Simulation summary

With harmonic transition-state theory on optB88-vdW//rev-vdW-DF2, we obtain for the reaction Ni(iPr-amd)2* → Ni(CH3CH(CH3)NC(CH2)NCH(CH3)CH3)(iPr-amd)* + H* on Ni/Si-terminated NiSi(111) (iPr-amd: N,N'-diisopropylacetamidinate) (remark: the same calculation in rev-vdW-DF2 missed its lab check on barriers) a log10 of the rate constant of the forward reaction in s⁻¹ at 200 °C of 0.6, a log10 of the rate constant of the forward reaction in s⁻¹ at 300 °C of 2.6, a log10 of the rate constant of the forward reaction in s⁻¹ at 400 °C of 4.0, a log10 k$_{b}$ (s⁻¹ per site, unit coverages) at 300 °C of -6.0 and a reactive sticking coefficient at 300 °C (log10) of 0.0. Calculations on the reaction CCC* → C2* + C* on Al-terminated RuAl(100) with harmonic transition-state theory on RPBE//rev-vdW-DF2 yield a log10 of the rate constant of the forward reaction in s⁻¹ at 200 °C of -2.2, a log10 of the rate constant of the forward reaction in s⁻¹ at 300 °C of 0.4, a log10 of the rate constant of the forward reaction in s⁻¹ at 400 °C of 2.3 and a log10 k$_{b}$ (s⁻¹ per site, unit coverages) at 300 °C of 0.8. Calculations on the reaction CH3I* → CH3* + I* on Cu(111) with harmonic transition-state theory on optB88-vdW//rev-vdW-DF2 (remark: the same calculation in rev-vdW-DF2 missed its lab check on barriers) yield a log10 of the rate constant of the forward reaction in s⁻¹ at 200 °C of 6.5, a log10 of the rate constant of the forward reaction in s⁻¹ at 300 °C of 7.6, a log10 of the rate constant of the forward reaction in s⁻¹ at 400 °C of 8.4, a log10 k$_{b}$ (s⁻¹ per site, unit coverages) at 300 °C of 0.2 and a reactive sticking coefficient at 300 °C (log10) of -2.2. Calculations on the CH$_{3}$N(CH$_{2}$)CH$_{3}$* + O* → CH$_{3}$N(CH)CH$_{3}$* + OH* step on the (110) surface of W with harmonic transition-state theory on rev-vdW-DF2 (remark: this method missed its lab check on barriers) yield a log₁₀(k$_{1}$/s⁻¹), forward step, per site with θ = 1 for each adsorbed reactant, T = 200 °C of -0.2, a log₁₀(k$_{1}$/s⁻¹), forward step, per site with θ = 1 for each adsorbed reactant, T = 300 °C of 2.1, a log₁₀(k$_{1}$/s⁻¹), forward step, per site with θ = 1 for each adsorbed reactant, T = 400 °C of 3.8 and a log10 k$_{b}$ (s⁻¹ per site, unit coverages) at 300 °C of 8.8.